Calculated properties

formula, symmetry, functional, remark, result
cubic BaB₆ (barium hexaboride), "Pm3̄m, #221", r²SCAN+rVV10, -, cohesive energy (Ec) 6.23 eV atom⁻¹
ilmenite nickel(II) titanate, "R3̄, #148", B3LYP, "of the electrons alone, at long wavelengths", refraction index 2.30; optical anisotropy Δn 0.155